Simulation summary

With r2SCAN+rVV10, we obtain for Nb-for-Hf substitution at the (010)-plane 180° ferroelectric domain wall in o-phase (Pca2_1) HfO<sub>2</sub> (wall without tetragonal-mode reversal or polar-layer shift, moving with O kept inside its cation tetrahedron, one q = +1 defect per 53 Å² of wall, located at (0, 0, 0) in the non-polar parent cell) (remark: not checked against measurements) a domain-wall propagation barrier in the absence of the defect, at equal wall area of 0.264 eV.